Calculated properties

With r²SCAN, we obtain for CaLuHf2N4 (P2/m) a contrast of the reflectance between polarisations at 633 nm of 3 points, a mean ε2 of the transitions between bands from 800 to 2500 nm of 0.7, a mean absorption of a small sphere in water from 700 to 1350 nm of 36.2 μm² per μm³ and a mean absorption of a small sphere in water from 400 to 700 nm of 4.1 μm² per μm³.
With r²SCAN, we obtain for Dy2PCl2 (No. 164) a contrast of the reflectance between polarisations at 633 nm of 26 points, a mean ε2 of the transitions between bands from 800 to 2500 nm of 0.0, a mean absorption of a small sphere in water from 700 to 1350 nm of 27.0 μm² per μm³ and a mean absorption of a small sphere in water from 400 to 700 nm of 10.6 μm² per μm³.
With r²SCAN, we obtain for SrNd2B15H2 (No. 139) a contrast of the reflectance between polarisations at 633 nm of 3 points, a mean ε2 of the transitions between bands from 800 to 2500 nm of 15.7, a mean absorption of a small sphere in water from 700 to 1350 nm of 28.1 μm² per μm³ and a mean absorption of a small sphere in water from 400 to 700 nm of 6.9 μm² per μm³.
With r2SCAN+rVV10, we obtain for Cs2HgSbCl6 (No. 225) (wavelength: 633, thickness: 10) a contrast of the reflectance between polarisations at 633 nm of 0 points.